MgSO4·H2O (space group C2/c), H vacancy by r²SCAN with HSE06 band edges (remark: further charges may be stable) → unpaired-electron count n_unp at a net charge of 0 1, unpaired-electron count n_unp at a net charge of -1 0.00